Calculated properties

HSE06 run on half-Heusler BiPdEr finished: magnetic moment per atom = 1.00 μ_B/atom
LDA run on Mo6PtRh in Pm-3 finished: N(E) within ~0.2 eV of EF = 1.179 states/eV per atom
SevenNet-l3i5 (machine-learned potential) run on Ga2SiSe in I-42d, +1% biaxial strain in the (100) plane, other dimensions held finished: strain-induced change in total energy = 1.961 meV/atom, average in-plane stress (tensile positive) = 1.245 GPa
PBEsol run on IrAl2 in C2/m finished: bulk modulus K = 153 GPa
r²SCAN run on SrSe2 in C2/c finished: atomic volume = 29.4 Å³ per atom
HSE06 run on PbMn3 in P63/mmc (remark: doubtful) finished: min. optical phonon freq. at Γ (imag. as negative) = 66.47 cm^-1
SevenNet-0 (machine-learned potential) run on AlZnNiZr in P-6m2 finished: arithmetic mean of the Voigt and Reuss shear moduli = 33.38 GPa, Young's modulus (Voigt–Reuss–Hill average) = 92.65 GPa, C11 = 180.0 GPa, C12 = 125.5 GPa, C13 = 110.8 GPa, C33 = 186.7 GPa
HSE06 run on Lu2YMgO in P4/mmm finished: computed energy gap = 0.00 eV
PBEsol run on InAl2Y6Ag3 in Immm finished: bulk modulus K = 71 GPa
PET-OMat-S (machine-learned potential) run on RbNaMg2As2 in P4mm finished: arithmetic mean of the Voigt and Reuss shear moduli = 11.77 GPa, Young's modulus (Voigt–Reuss–Hill average) = 28.62 GPa, C11 = 61.33 GPa, C12 = 6.23 GPa, C13 = 11.56 GPa, C33 = 12.03 GPa
HSE06+D3 run on TiZr2S3H3Br3 in Cm finished: computed energy gap = 2.32 eV
r2SCAN+D4 run on Li2CaSr3 in P4/mmm finished: N(E) within ~0.2 eV of EF = 1.000 states/eV per atom
HSE06 run on In3GaN3Sb in Cm finished: computed energy gap = 0.00 eV
r2SCAN+D3(BJ)-ATM run on SnCdPAs in R3m finished: computed energy gap = 0.00 eV
PET-OMAD-S (machine-learned potential) run on ZnMgSSe in P-4m2, +3% biaxial strain in the (001) plane finished: strain-induced change in total energy = 7.430 meV/atom, average in-plane stress (tensile positive) = 1.729 GPa
PBEsol run on Zn4MgO5 in I4/mmm finished: atomic volume = 9.7 Å³ per atom
r²SCAN run on AlRh2Ta in Fm-3m finished: atomic volume = 14.9 Å³ per atom
LAK run on ZrC in P6/mmm finished: computed energy gap = 0.00 eV
r²SCAN run on HgTe in C222 finished: ρ = 8.581 g/cc, average nearest-neighbor distance ⟨dNN⟩ = 2.879 Å, average distance between Hg and its 4 nearest neighbours = 2.879 Å; vs lab value: HgTe (F-43m): density 8.17 g/cm³
PET-OMat-S (machine-learned potential) run on CuLi4Br5 in R3m (remark: without LO-TO splitting) finished: highest phonon wavenumber at q = 0 (without LO–TO splitting) = 356 cm^-1
PET-OMat-S (machine-learned potential) run on SnAgNi2 in P63/mmc finished: C44 = 26.71 GPa, Voigt-Reuss-Hill Poisson ratio ν_VRH = 0.377, longitudinal acoustic velocity (polycrystalline average) = 4.172 km/s, polycrystalline shear wave velocity = 1.854 km/s, Debye temperature from elastic constants = 249.4 K
PBEsol run on Mg6Ca2SrSb6 in P-31m finished: average high-frequency dielectric constant = 10.58, κl,avg (300 K) = 4.407 W/m-K, in-plane (⊥ c) lattice thermal conductivity at 300 K = 4.463 W/m-K, phonon thermal conductivity along the c-axis at 300 K = 4.296 W/m-K, lattice thermal conductivity (κxx + κyy + κzz)/3 at 300 K with one isotope per element = 4.452 W/m-K, n_avg (long-wavelength limit, mean over directions) = 3.253
PBEsol+U run on Cu3TlO2 in P2 finished: atomic volume = 15.6 Å³ per atom
PBEsol run on WGe2 in I4/mmm, -2% biaxial strain in the (001) plane finished: N(E) within ~0.2 eV of EF = 0.308 states/eV per atom, average vF = 4.996 10⁵ m/s, strain-induced change in total energy = 16.78 meV/atom, average in-plane stress (tensile positive) = -9.268 GPa